First-principles data

formula	space group	method	result
NiPt2Ta	I-4m2	EAM (force field)	bulk modulus K 227 GPa
Ge4Lu2Mn3Ni	C222	SevenNet-0 (machine-learned potential)	enthalpy of formation -0.52 eV atom⁻¹